Calculated properties

| Crystal | Space group | Case | Functional | Remark | Result |
|---|---|---|---|---|---|
| Pd4AuZn5 | P4/mmm | neutral Zn vacancy (site 1 of 3), 40-atom cell | r2SCAN+rVV10 | - | density of states within about 0.4 eV of the Fermi level 0.253 states/eV per atom |
| Al$_{2}$Cu$_{9}$Ge | #123 | neutral O interstitial defect (O$_\text{i}$), 48-atom host supercell | PBEsol | - | density of states within about 0.4 eV of the Fermi level 0.291 states/eV per atom |
| Zn$_{2}$PdMg$_{5}$ | #69 | neutral Pd vacancy (V$_\text{Pd}$), 32-atom host supercell | PBEsol | - | density of states within about 0.4 eV of the Fermi level 0.322 states/eV per atom |
| PtCa$_{2}$Ge$_{3}$ | #191 | - | EV93 | - | density of states within about 0.4 eV of the Fermi level 0.259 states/eV per atom |
| TaNb2WS8 | P-6m2 | P substituting for S (site 3 of 4), 1 in 32 | optB88-vdW | doubtful: the cells may differ in a second way, such as a distortion that only some of them made, so their differences needn't come from the stated change | density of states within about 0.4 eV of the Fermi level 0.517 states/eV per atom |
| Nb$_{2}$Zr$_{3}$CN$_{4}$ | #8 | - | r2SCAN | - | density of states within about 0.4 eV of the Fermi level 0.343 states/eV per atom |
| Co$_{4}$Rh$_{2}$Ir | #12 | Ag atom occupying a Rh lattice site (Ag$_\text{Rh}$), sublattice concentration 1/10 | r2SCAN | - | density of states within about 0.4 eV of the Fermi level 0.971 states/eV per atom; spin polarisation near the Fermi level -52.95 %; net spin moment of the cell 48.89 μB; largest spin moment on one atom 2.059 μB |
| ordered W$_{0.4}$Mo$_{0.6}$N | #187 | - | SCAN+rVV10 | - | density of states within about 0.4 eV of the Fermi level 0.558 states/eV per atom |
| TaCo | P63/mmc | neutral Co-on-Ta antisite (16-fold site), 36-atom cell | r2SCAN+rVV10 | - | density of states within about 0.4 eV of the Fermi level 1.066 states/eV per atom |
| A15 SnMo$_{3}$ | #223 | Al atom occupying a Sn lattice site (Al$_\text{Sn}$), sublattice concentration 1/8 | r2SCAN | - | density of states within about 0.4 eV of the Fermi level 0.540 states/eV per atom |
| Zr$_{3}$CN | #160 | neutral Zr vacancy (V$_\text{Zr}$) (next to 3 C and 3 N), 35-atom host supercell | HISS | doubtful: the average over energy may be far from the value at the Fermi level itself, and can even change the other way | density of states within about 0.4 eV of the Fermi level 0.435 states/eV per atom |
| Pd$_{4}$ZrMg$_{3}$ | #123 | neutral Mg vacancy (V$_\text{Mg}$) (14-fold site), 32-atom host supercell | BEEF-vdW | - | density of states within about 0.4 eV of the Fermi level 0.547 states/eV per atom |
| AgCo$_{4}$Se$_{8}$ | #216 | - | PBEsol | - | density of states within about 0.4 eV of the Fermi level 0.572 states/eV per atom; shear modulus (Hill average) 14.90 GPa; Young's modulus (Hill average) 41.62 GPa; elastic constant C11 83.19 GPa; elastic constant C12 59.21 GPa; elastic constant C44 17.23 GPa |
| C15 Cr$_{2}$Ti | - | Hf atom occupying a Cr lattice site (Hf$_\text{Cr}$), sublattice concentration 1/16 | r2SCAN | - | density of states within about 0.4 eV of the Fermi level 0.729 states/eV per atom |
| Ti$_{2}$MnIn$_{2}$S$_{6}$ | #12 | - | PBEsol | - | density of states within about 0.4 eV of the Fermi level 0.529 states/eV per atom; spin polarisation near the Fermi level 9.06 %; largest spin moment on one atom 3.258 μB |
| HfCu8In3 | P1 | neutral In-on-Cu antisite (site 2 of 4), 36-atom cell | HSE03 | - | density of states within about 0.4 eV of the Fermi level 0.275 states/eV per atom |
| Ti$_{4}$Sr$_{4}$O$_{11}$ | #25 | P atom occupying an O lattice site (P$_\text{O}$) (site 1 of 5), sublattice concentration 1/22 | PBEsol | - | density of states within about 0.4 eV of the Fermi level 0.337 states/eV per atom; spin polarisation near the Fermi level 16.63 %; net spin moment of the cell 1.428 μB; largest spin moment on one atom 0.192 μB |
| AlCoTi | #107 | neutral Co vacancy (V$_\text{Co}$), 27-atom host supercell | vdW-DF-C09 | - | density of states within about 0.4 eV of the Fermi level 0.947 states/eV per atom |
| monoclinic barium bismuthate | #12 | C atom occupying an O lattice site (C$_\text{O}$) (3-fold site), 8.33% C substitution | SCAN | - | density of states within about 0.4 eV of the Fermi level 0.152 states/eV per atom |
| Al$_{2}$Rh | #189 | Pd atom occupying a Rh lattice site (Pd$_\text{Rh}$) (site 1 of 2), 11.1% Pd substitution | rMS-RPBEl | - | density of states within about 0.4 eV of the Fermi level 0.284 states/eV per atom |
| CdYb$_{2}$S$_{4}$ | #141 | neutral S vacancy (V$_\text{S}$), 28-atom host supercell | rev-vdW-DF2 | - | density of states within about 0.4 eV of the Fermi level 0.265 states/eV per atom |
| ZnAu$_{2}$Ni | #123 | neutral antisite Au on the Ni sublattice (Au$_\text{Ni}$), 32-atom host supercell | PBEsol | - | density of states within about 0.4 eV of the Fermi level 0.324 states/eV per atom |
| ordered In$_{2}$BiSe$_{0.5}$S$_{0.5}$ | #22 | - | AM05 | - | density of states within about 0.4 eV of the Fermi level 0.324 states/eV per atom |
| Fe$_{4}$CaSb$_{12}$ skutterudite | - | - | PBEsol | - | density of states within about 0.4 eV of the Fermi level 0.708 states/eV per atom; spin polarisation near the Fermi level -44.79 %; largest spin moment on one atom 0.542 μB |
| hcp aluminum | #194 | substitutional Sn (Sn$_\text{Al}$), sublattice concentration 1/48 | r2SCAN+SOC | - | density of states within about 0.4 eV of the Fermi level 0.410 states/eV per atom |
| Sn$_{2}$Ga$_{3}$PtY$_{3}$ | #157 | - | HSE06 | - | density of states within about 0.4 eV of the Fermi level 0.396 states/eV per atom |
| ZrNbTa2SiGe | Imm2 | - | GAM | - | density of states within about 0.4 eV of the Fermi level 0.472 states/eV per atom; energy of mixing from ZrNbTa2Ge2 and ZrNbTa2Si2 in the P4mm structure 6.069 meV/atom |
| TaMo$_{2}$VS$_{8}$ | #25 | In atom occupying a Mo lattice site (In$_\text{Mo}$) (site 2 of 2), sublattice concentration 1/4 | rVV10 | - | density of states within about 0.4 eV of the Fermi level 0.561 states/eV per atom |
| Al$_{3}$Cu$_{2}$ | #164 | Sc atom occupying an Al lattice site (Sc$_\text{Al}$) (6-fold site), sublattice concentration 1/27 | r2SCAN+SOC | - | density of states within about 0.4 eV of the Fermi level 0.276 states/eV per atom |
| Rh$_{2}$Mg$_{2}$Sr | #127 | neutral Sr vacancy (V$_\text{Sr}$), 30-atom host supercell | LAK | - | density of states within about 0.4 eV of the Fermi level 0.658 states/eV per atom |
| Ti3NbGe5Si3 | P2 | neutral Si vacancy (next to 5 Ge, 1 Nb, 4 Si and 4 Ti), 36-atom cell | r2SCAN | - | density of states within about 0.4 eV of the Fermi level 0.389 states/eV per atom |
| La$_{4}$NP$_{2}$Bi | #63 | - | HSE06 | - | density of states within about 0.4 eV of the Fermi level 0.126 states/eV per atom |